{"compound": "amorphous InGaZnO₄", "system": "Ga atom (bonded to 4 O; 3.59 Å from the defect) at interstitial H (charge +1; as a hydroxyl; nearest metals Zn at 2.4 Å, Zn at 2.5 Å, Zn at 2.5 Å, In at 2.7 Å and Ga at 2.9 Å)", "method": "LAK on r2SCAN geometries", "remark": "such values missed their lab check; a learned potential made the glass; the sign means little, as η is near 1", "⁷¹Ga quadrupolar coupling constant C_Q [MHz]": -17.1}
{"compound": "amorphous Ga₂O₃", "system": "Ga atom (bonded to 4 O; 3.20 Å from the defect) at interstitial H (charge -1; as a hydroxyl; nearest metals Ga at 2.4 Å, Ga at 2.4 Å, Ga at 2.5 Å, Ga at 2.8 Å and Ga at 3.2 Å)", "method": "LAK on r2SCAN geometries", "remark": "such values missed their lab check; a learned potential made the glass; metals trap two of the electrons, and in HSE06 such forms are almost never as stable as charge +1; includes a lasting rearrangement of the glass", "⁷¹Ga quadrupolar coupling constant C_Q [MHz]": 9.7}
{"compound": "a-In–Ga–Zn–O with cation ratio In:Ga:Zn = 1:2:1", "system": "Ga atom (bonded to 4 O at 1.83 to 1.87 Å), quenched, defect-free, sample ID 2", "method": "r2SCAN meta-GGA", "remark": "such values missed their lab check; a learned potential made the glass", "⁷¹Ga quadrupolar coupling constant C_Q [MHz]": -14.9, "asymmetry parameter of the nuclear quadrupole interaction": 0.74}